Task: estimate the transition-state theory on optB88-vdW//r²SCAN+rVV10 result for the reaction [C2H3O2]* + Ru(dmpd)2 → dmpd* + [C2H3O2]Ru(dmpd)* (Ru(dmpd)2 = bis(2,4-dimethylpentadienyl)ruthenium) at a full inhibitor layer of acetic acid (bound by AcOH → C2H3O2* + ½ H2; 7.6 per nm²) on Ru(0001) (clean surface) (1.57 nm² surface unit cell, gas-phase pressure of 10 Pa) (remark: not checked against measurements; a surface atom is drawn up, over an unknown barrier; from a constrained structure, not a true saddle; its electronic state is in doubt; the final products' energy is unknown; with estimated vibrations).
Answer: log10 of the net turnover frequency in s⁻¹ at 150 °C, neglecting competing reactions -88.7, log10 of the net turnover frequency in s⁻¹ at 250 °C, neglecting competing reactions -72.3 and log10 of the net turnover frequency in s⁻¹ at 350 °C, neglecting competing reactions -61.1

Task: estimate the transition-state theory on r²SCAN+rVV10 result for the reaction SiH3(NiPr2) → SiH2(NiPr2)* + H* (SiH3(NiPr2) = (diisopropylamino)silane) at a full inhibitor layer of butanethiol (bound by BuSH → C4H9* + S* + ½ H2; 2.7 per nm²) on W(110) (clean surface) (1.48 nm² surface unit cell, gas-phase pressure of 10 Pa) (remark: not checked against measurements; a higher saddle may lie on the way; the inhibitors move aside, over an unknown barrier; with estimated vibrations).
Answer: log10 of the net turnover frequency in s⁻¹ at 150 °C, neglecting competing reactions 4.3, log10 of the net turnover frequency in s⁻¹ at 250 °C, neglecting competing reactions 4.3 and log10 of the net turnover frequency in s⁻¹ at 350 °C, neglecting competing reactions 4.3

Task: estimate the transition-state theory on r²SCAN+rVV10 result for the reaction triazole → C2H2N3* + H* (by N-H scission; triazole = 1,2,4-triazole) on Cu(111) (clean surface) (0.88 nm² surface unit cell, gas-phase pressure of 10 Pa) (remark: this method missed its lab check on sticking probabilities; assumes that the H is carried off).
Answer: log10 of the net turnover frequency in s⁻¹ at 150 °C, neglecting competing reactions 1.7, log10 of the net turnover frequency in s⁻¹ at 250 °C, neglecting competing reactions 1.5, log10 of the net turnover frequency in s⁻¹ at 350 °C, neglecting competing reactions 1.4 and log10 of the net turnover frequency in s⁻¹ at 450 °C, neglecting competing reactions 1.4

Q: What does transition-state theory on r²SCAN+rVV10 give for the reaction [C4H9S]* + Ru(EtCp)2 → EtCp* + [C4H9S]Ru(EtCp) (Ru(EtCp)2 = bis(ethylcyclopentadienyl)ruthenium) at a full inhibitor layer of butanethiol (bound by BuSH + OH* → C4H9S* + H2O; 5.7 per nm²), less one molecule per cell, on (0001) surface of wurtzite CoO bearing 5.7 bridging OH groups per square nanometre, representing cobalt native oxide (1.40 nm² surface unit cell, gas-phase pressure of 10 Pa) (remark: not checked against measurements; from a constrained structure, not a true saddle; the final products' energy is unknown; with estimated vibrations)?
A: The log10 of the net turnover frequency in s⁻¹ at 150 °C, neglecting competing reactions is -71.1, the log10 of the net turnover frequency in s⁻¹ at 250 °C, neglecting competing reactions is -57.7 and the log10 of the net turnover frequency in s⁻¹ at 350 °C, neglecting competing reactions is -48.6.

Task: estimate the transition-state theory on optB88-vdW//r²SCAN+rVV10 result for the reaction O-[C5H13O2Si]* + Ru(EtCp)2 → O-Ru(EtCp)* + [C5H13O2Si]EtCp (Ru(EtCp)2 = bis(ethylcyclopentadienyl)ruthenium) at a full inhibitor layer of trimethoxy(propyl)silane (bound by Si(nPr)(OMe)3 + H* → SiC5H13O2* + CH4O; 2.8 per nm²), less one molecule per cell, on amorphous SiO₂ with 4.1×10¹⁴ OH/cm² (1.45 nm² surface unit cell, gas-phase pressure of 10 Pa) (remark: not checked against measurements; from a constrained structure, not a true saddle; one patch of a glass that a learned potential made; the final products' energy is unknown; the slab has a lower form; with estimated vibrations).
Answer: log10 of the net turnover frequency in s⁻¹ at 150 °C, neglecting competing reactions -52.2, log10 of the net turnover frequency in s⁻¹ at 250 °C, neglecting competing reactions -42.8 and log10 of the net turnover frequency in s⁻¹ at 350 °C, neglecting competing reactions -36.5

Q: What does transition-state theory on r²SCAN+rVV10 give for the reaction Si-H* + SiH3Me → Si-SiH2Me* + H2 (SiH3Me = methylsilane) on Si(100)-(2×1) with H-Si-Si-H surface dimers (one H per dimer atom) (1.18 nm² surface unit cell, gas-phase pressure of 10 Pa) (remark: this method missed its lab check on sticking probabilities; with estimated vibrations)?
A: The log10 of the net turnover frequency in s⁻¹ at 150 °C, neglecting competing reactions is -24.4, the log10 of the net turnover frequency in s⁻¹ at 250 °C, neglecting competing reactions is -19.4, the log10 of the net turnover frequency in s⁻¹ at 350 °C, neglecting competing reactions is -16.0 and the log10 of the net turnover frequency in s⁻¹ at 450 °C, neglecting competing reactions is -13.5.

Q: What does transition-state theory on HSE06-D3(BJ)//r²SCAN+rVV10 give for the reaction Si2H6 → SiH2(SiH3)* + H* on clean (100) surface of Si₀.₅Ge₀.₅ with p(2×2) ordering of buckled dimers (1.22 nm² surface unit cell, gas-phase pressure of 10 Pa) (remark: r2SCAN+rVV10 missed its lab check on sticking probabilities; a lower path may exist; one random arrangement of the alloy; the product can fall back, so it assumes a further step that takes 1 s)?
A: The log10 of the net turnover frequency in s⁻¹ at 150 °C, neglecting competing reactions is 4.5, the log10 of the net turnover frequency in s⁻¹ at 250 °C, neglecting competing reactions is 4.1, the log10 of the net turnover frequency in s⁻¹ at 350 °C, neglecting competing reactions is 3.2 and the log10 of the net turnover frequency in s⁻¹ at 450 °C, neglecting competing reactions is 1.3.

Q: What does transition-state theory on HSE06-D3(BJ)//r²SCAN+rVV10 give for the reaction O-H* + Hf(NMe2)4 → O-Hf(NMe2)3* + HNMe2 (Hf(NMe2)4 = tetrakis(dimethylamido)hafnium) at a full inhibitor layer of bis(dimethylamino)dimethylsilane (bound by SiMe2(NMe2)2 + H* → SiC4H12N* + C2H7N; 2.0 per nm²) on amorphous TiO2 with 4.1 OH per nm² (1.46 nm² cell, gas at 10 Pa) (remark: not checked against measurements; from a constrained structure, not a true saddle; one patch of a glass that a learned potential made; the true top may be higher; with estimated vibrations)?
A: The log10 of the net turnover frequency in s⁻¹ at 150 °C, neglecting competing reactions is -4.0, the log10 of the net turnover frequency in s⁻¹ at 250 °C, neglecting competing reactions is -4.4 and the log10 of the net turnover frequency in s⁻¹ at 350 °C, neglecting competing reactions is -4.6.